Task: estimate the PBEsol ΔSCF on r2SCAN+rVV10 geometries result for a surface O atom (bonded to 4 Zn; 1.6 Å below the adsorbate-free surface's top heavy atom) beside reacted HCl (split into Cl (on Zn) and H (on O)) on fluorinated wurtzite ZnO(10-10) with 11.9 F per nm² (surface coverage 0.75 nm⁻²) (remark: its lab check passed, but had no case like this; the surface is metastable, as it has a lower form; other products may be lower).
Answer: core-level O 1s binding energy (from the vacuum level of the adsorbate-free surface, calibrated to one measured line) 537.40 eV and core-level O 1s binding-energy shift (relative to the substrate's own line) 0.20 eV

Task: estimate the r2SCAN+rVV10 result for the polar Pca2₁ phase of ZrO2 doped with C on 1.56% of anion sites and compensated by vacancies on 1.56% of O sites (mechanically free, Zr32CO62 cell, monodomain, long axis as 1, polarization as 3, sign of P taken from the fluorite reference) (remark: not checked against measurements).
Answer: piezoelectric constant d33 -1.5 pm/V, piezoelectric constant d31 -1.9 pm/V, piezoelectric constant d32 -2.8 pm/V, piezoelectric constant d15 -1.7 pm/V, piezoelectric constant d24 11.2 pm/V and piezoelectric constant d33,f of a clamped film (along c) -3.00 pm/V

Q: What does DFT (r2SCAN) give for diffusion of the interstitial H along the coincidence interface of Si-terminated NiSi2(111) with Ti-terminated TiN(111) (coincidence-site match of 7:12 surface cells, θ = 10.9°, TiN strain -2.8%, -2.8%) (remark: this method missed its lab check; an idealized interface)?
A: The segregation energy from the same defect in bulk NiSi2 (negative if bound) is -2.06 eV.

Q: What does HSE06 (partly with r2SCAN force constants) + T-matrix and Boltzmann transport give for a Ga substitutional on Zn in cubic ZnTe [F-43m] (net charge +1 per defect, number density 1 x 10^20/cm^3, scattering by free charge carriers excluded) (remark: the same calculation in r2SCAN missed its lab check on dopants that give free carriers)?
A: The mean phonon-defect scattering rate from the mass change alone (0.5 THz) is 0.00011 ns⁻¹, the mean phonon-defect scattering rate from the mass change alone (1 THz) is 0.0033 ns⁻¹, the mean phonon-defect scattering rate from the mass change alone (1.5 THz) is 0.059 ns⁻¹ and the mean phonon-defect scattering rate from the mass change alone (2 THz) is 0.11 ns⁻¹.

Task: estimate the PBEsol on HSE06 geometries result for a Pd substitutional on Ga in wurtzite GaN (charge -1, spin 1, about Cs symmetry, nucleus: Pd with 4 N at 2.14 to 2.16 Å, part of the defect and with the most spin).
Answer: net spin on the atom (in its Voronoi cell) 1.028 electrons

Q: What does DFT (r2SCAN) give for Au diffusion via vacancies in tetragonal TaTiN2 [I41/amd] (ordered alloy, substitutional on the N site, paired with a N vacancy) (remark: not checked against measurements)?
A: The solute-vacancy binding energy (positive if they attract) is 0.27 eV.

Task: estimate the DD-PBE0 on HSE06 geometries result for a Cl substitutional on C paired with a vanadium substitutional on Si in 4H-SiC (4H polytype, charge -1, spin 3/2, on the hexagonal site of C and the hexagonal site of Si, about Cs symmetry, nucleus: Cl with 2 Si at 2.19 to 2.20 Å and 1 V at 2.34 Å, part of the defect, 2.34 Å from the atom with the most spin) (remark: the isotropic part lacks core polarization).
Answer: isotropic ³⁵Cl hyperfine coupling a 6.68 MHz and axial ³⁵Cl hyperfine coupling b (A∥ = a + 2b) 0.67 MHz

Q: What does PBE0-D3(BJ) on r2SCAN+rVV10 geometries give for one N2 molecule in amorphous CaMgSi2O6 network (lowest-energy solute site in one amorphous cell, centred 2.45 Å from the nearest atom of the solute-free host, minimum solute–host separation r(N–O) = 2.63 Å) (remark: not checked against measurements; a learned potential made the glass)?
A: The solution energy (from the free gas, negative if bound) is 0.19 eV.